Simulation summary

When the $\mathrm{Va_{Si}}$–$\mathrm{Sb_{Si}}$ pair in silicon-I (charge -2, spin 1/2, about D3d symmetry, nucleus: Si with 4 Si at 2.35 to 2.36 Å, 3.92 Å from the atom with the most spin, mean of 12 alike) is calculated with r2SCAN on HSE06 geometries (remark: probably depends on the cell's size; sensitive to the k-mesh), the Voronoi spin population of the atom is 0.005 electrons.